{"formula": "Lu3N2", "sg": "P-3m1, no. 164", "case": "constrained to the Sc3N2 lattice", "xc": "HSEsol+SOC", "calculated band gap [eV]": 0.00}